Calculated properties

* TiO2 (titanium dioxide) (P3121): GFN1-xTB (tight binding) bulk modulus 59 GPa; vs experiment: TiO2 (tetragonal): bulk modulus 206 GPa (293 K, polycrystal average from single-crystal data)